Simulation summary

tetragonal Br5 K2 P1 (I4mm) by PBEsol -> average volume per atom 32.6 Å³/atom
cubic copper gold tin antimonide CuAu₃Sn₄Sb₄ (P-43m) by AM05 -> mixing energy relative to AuSnSb and CuSnSb in the F-43m structure 7.122 meV per atom
Ga3Al2BP6 (P3m1), on the lattice of Ga3Al2BAs6 by PBEsol (remark: without LO-TO splitting) -> maximum zone-center phonon frequency (no LO-TO splitting) 659 cm^-1
Pb4GeSn3 (P2) by r2SCAN+rVV10 -> average volume per atom 36.2 Å³/atom
tetragonal strontium palladium phosphide SrPdP (I4₁md) by HSE06 -> computed electronic band gap 0.00 eV
tetragonal silver indium aluminum telluride Ag₂InAlTe₄ (I-4) by PBEsol (remark: doubtful) -> static dielectric constant 12.9
Bi8PdRh3 (C2/m) by PBEsol -> average volume per atom 23.6 Å³/atom
orthorhombic tantalum hafnium carbide Ta₃HfC₄ (Pmmm), in the Ta₃TiC₄ lattice by r2SCAN -> avg. NN distance r_NN 2.203 Å, ⟨d⟩ from the Hf site to its 6 NNs 2.231 Å
tetragonal nickel aluminum germanide NiAl₄Ge (P4/mmm) by r2SCAN -> formation enthalpy -0.26 eV atom⁻¹
MgZnCdSe2Te (P1) by PBEsol (remark: doubtful) -> harmonic mean of the directional hole effective masses 0.266 m_0
Nb2TiMo4 (R3m) by MS2 -> computed electronic band gap 0.00 eV
trigonal strontium tin fluoride SrSnF₆ (P312), shear strain of +1.8% between the [11-20] and [1-100] directions by PBEsol -> static dielectric constant 5.9
chalcopyrite CGSe, under biaxial strain of +2.25% in the (110) plane, other dimensions fixed by PBEsol -> lowest zone-center optical phonon frequency (negative if imaginary) 66.82 cm^-1
cubic titanium indium nitride Ti₃InN (Pm-3m), under uniaxial strain of +3% in the [001] direction by SG4 -> lowest zone-center optical phonon frequency (negative if imaginary) 167.6 cm^-1
trigonal S1 Se7 Sn3 Zr1 (P3m1) by rVV10 (remark: doubtful: the gap is so narrow that the bands may be inverted) -> electron effective mass 0.47 m_0
tetragonal Mn-Pt-Pd compound Mn₂PtPd (P4/mmm) by r2SCAN (remark: not the ground state) -> average volume per atom 15.0 Å³/atom